Task: estimate the r2SCAN result for CdGa5O8 [F-43m].
Answer: average volume per atom 11.2 A^3/atom

Q: What does r²SCAN+rVV10, with independent particles give for Sc₃Te₂Se₂ [C2/m]?
A: The imaginary refractive index k of the film at 193 nm is 1.50 and the real part of the film's complex refractive index at 193 nm is 1.87.

Task: estimate the G0W0@PBEsol result for γ′-TiCo₃.
Answer: inelastic lifetime τ of 2 eV electrons from PBEsol-based G0W0 5.5 fs, PBEsol+G₀W₀ inelastic mean free path (IMFP) of 2 eV electrons 1.0 nm, PBEsol+G₀W₀ inelastic mean free path (IMFP) of 5 eV electrons 0.9 nm, inelastic lifetime τ of 2 eV holes from PBEsol-based G0W0 2.1 fs, hole inelastic mean free path at 2 eV (G0W0 on top of PBEsol) 0.5 nm and IMFP of majority-spin electrons relative to minority-spin electrons at 2 eV (single-shot GW, PBEsol orbitals) 3.2

Task: estimate the r2SCAN result for Ta₄Ru [I4/m].
Answer: bulk elastic modulus 230 GPa

Q: What does RPBE give for LaSnBi [Cmcm] (compare: elements)?
A: The GGA-RPBE atomic volume is 32.57 A^3/atom and the RPBE enthalpy of formation ΔH_f at 0 K is -0.706 eV per atom.

Task: estimate the r2SCAN result for AgGa₃As₂Se₂ [C2].
Answer: net magnetization 0.00 Bohr magnetons per atom

Task: estimate the HSE06 with independent particles, at long wavelengths result for AgSnF6 [P-1].
Answer: static birefringence Δn (HSE06, IPA) 0.085 and n(0) (HSE06, IPA) 1.49

Task: estimate the r²SCAN, with independent particles result for Tb₅Zn₂Sb [I4/mcm].
Answer: imaginary refractive index k of the film at 365 nm 1.99 and real part of the film's complex refractive index at 365 nm 2.23